According to r2SCAN, Zr4PdLi (space group P4/mmm) has an energy of formation of -0.19 eV per atom.
According to r2SCAN+SOC, Hf8Pd (space group I4/mmm) has a volume of 21.2 Å³ per atom.
According to optB88-vdW, InB3P2As2 (space group Amm2) has a volume of 16.5 Å³ per atom.
According to HSE06, InAlSb2 (space group R3m) has a computed band gap of 1.07 eV.